RbZrSe2 in #166 by r2SCAN+rVV10 => formation energy per atom -1.56 eV atom⁻¹
CsTi2Bi2N in #123 by r2SCAN+rVV10 => formation energy per atom -0.81 eV atom⁻¹